DFT results

DFT-r2SCAN predicts that cubic rhodium tin antimonide (Rh6SnSb) (Fm-3m, cubic) has a plasma energy of 3.8 eV, a root mean square Fermi speed of 0.32 ×10⁶ m/s, a states of both spins at Fermi level of 0.85 per eV per atom, an electron phonon coupling lambda of 0.46, a transport electron phonon coupling of 0.44 and a phonon energy below which half of the transport coupling lies of 16 meV.

DFT-r2SCAN predicts that rhombohedral yttrium palladium aluminum germanide (YPdAl4Ge2) (R-3m, rhombohedral) has a plasma energy of 3.7 eV, a root mean square Fermi speed of 0.72 ×10⁶ m/s, a coupling weighted logarithmic mean phonon energy of 21 meV, a coupling weighted root mean square phonon energy of 26 meV, a lambda times mean square phonon energy of 160 meV² and a phonon energy below which half of lambda lies of 21 meV.